Calculated properties

Formula; Symmetry; Case; Functional; Remark; Result
Ag1 Al1 Hg2 Te4; I-42m; point defect V_Al; r2SCAN+rVV10 with HSE06 band edges; -; "0–0 transition energy for electron capture starting from charge state -1 0.59 eV; relaxation energy for electron capture in charge state -1 1.16 eV; mean phonon energy of the q → q − 1 electron-capture transition with q = -1 10 meV; lower-bound Huang-Rhys factor for capture of an electron by the defect with charge -1 122.0; classical barrier for electron capture by multiphonon emission at a center of charge -1 0.07 eV"
4H-SiC; -; point defect Ar_i, defect formation energy minimized over growth conditions; r2SCAN with HSE06 band edges; -; "formation energy at the VBM for charge state +2 11.64 eV; formation energy at the VBM for charge state +1 13.06 eV; formation energy at the VBM for charge state 0 14.95 eV"
Ba2YWO6; C2/m; (010) surface, ending in YWO4 over O, from the bulk band edges; r2SCAN+U; -; conduction band minimum below the vacuum level 2.32 eV
As1 Cu3 S4; I-42m; point defect Mg_Cu, 2a site (0, 0, 0), most favorable growth conditions for the defect; r2SCAN with HSE06 band edges; further charges may be stable; formation energy at the VBM for charge state +1 0.38 eV
monoclinic HfO2; P21/c; C on O's site next to La on Hf's site; HSE06; -; "E_bind ((C_O-La_Hf) (q = +3) from C_O (q = +4) + La_Hf (q = -1), positive means attraction) 1.76 eV; E_bind ((C_O-La_Hf) (q = +2) from C_O (q = +3) + La_Hf (q = -1), positive means attraction) 1.34 eV; E_bind ((C_O-La_Hf) (q = 0) from C_O (q = +1) + La_Hf (q = -1), positive means attraction) 0.96 eV; E_bind ((C_O-La_Hf) (q = -1) from C_O (q = 0) + La_Hf (q = -1), positive means attraction) 0.81 eV; E_bind ((C_O-La_Hf) (q = -2) from C_O (q = -1) + La_Hf (q = -1), positive means attraction) -0.01 eV; E_bind ((C_O-La_Hf) (q = -3) from C_O (q = -2) + La_Hf (q = -1), positive means attraction) -0.91 eV"
α-Al2O3; R-3c; C_Al-O_i pair; PBE0; the host may rearrange around C_Al–O_i(+3); E_bind ((C_Al-O_i) (q = +3) from C_Al (q = +2) + O_i (q = +1), positive means attraction) 1.29 eV
ZrO2; P21/c; F migration by the vacancy mechanism, monoclinic, on O's site, paired with a vacancy of O, charge +1; HSE06; -; "ΔE_m for migration in the (1 0 0) plane 2.69 eV; maximum saddle-point energy of jumps in which the solute moves 2.16 eV"
CmSI; R-3m; -; r2SCAN+rVV10; -; "electron affinity of an isolated layer 3.87 eV; monolayer thickness between outermost atomic centers 7.59 angstrom; relaxation strain of the exfoliated layer 0.0 %; centre-to-centre layer separation in the crystal 10.90 angstrom; min. interlayer contact length 4.23 angstrom"
Au1 In1 S1; P2_1/c; point defect In_Au; HSE06; -; "ε(2+/+) − E_v 0.94 eV; E_c − ε(2+/+) 0.45 eV; ε(+/0) − E_v 0.99 eV; E_c − ε(+/0) 0.39 eV"
C1 Hf5 N4; R-3m; (10-110)-oriented surface, top layer C1 Hf5 N4, then C1 Hf5 N4; r2SCAN; -; surface energy σ 1.71 J/m^2
O6 Sr3 W1; R-3; point defect Cl_O, 18f position, fractional coordinates 0.03, 0.18, 0.41, synthesis conditions most favouring the defect; r2SCAN with HSE06 band edges; further charges may be stable; "formation energy at the VBM for charge state +1 -2.10 eV; formation energy at the VBM for charge state 0 1.53 eV"
ordered Mg0.5Cd0.5S; P-4m2; (001)-oriented surface, top layer half a plane of Cd, then S, from the bulk band edges; HSE06; -; valence band maximum below the vacuum level 6.53 eV
hexagonal GaN; -; B_Ga-Sc_Ga pair; r2SCAN; -; ε(+/0) − E_v -0.08 eV
Ag2BeSnSe4; I-4; Al on Be's site; HSE06; -; "ε(+/0) − E_v 1.42 eV; E_c − ε(+/0) 0.02 eV"
Mg1 N2 Ti1; I4_1/amd; (001)-oriented surface, top layer N, then MgTi, from the bulk band edges; r2SCAN; -; valence band maximum below the vacuum level 4.43 eV
WCoP; Pnma; -; r2SCAN; -; "Fermi-level density of states g(E_F) in the presence of SOC 0.39 per eV per atom; SOC-corrected cohesive energy 5.55 eV atom⁻¹"